Simulation summary

Within r2SCAN, an O atom (bonded to 2 In and 2 Zn; 2.81 Å from the defect) at an O vacancy with one H 3.4 Å away (charge -1; as H on metal; the missing O was bonded to 3 In and 1 Ga; the metals nearest to the vacant site are Ga at 1.5 Å, Zn at 1.9 Å, Ga at 2.2 Å, Zn at 3.2 Å and Ga at 3.3 Å) in glassy InGaZnO4 (remark: such values missed their lab check; a learned potential made the glass; metals trap two of the electrons, and in HSE06 such forms are almost never as stable as charge +1) is found to have a quadrupole coupling C_Q of ¹⁷O of 3.92 MHz and a field-gradient asymmetry η of 0.45.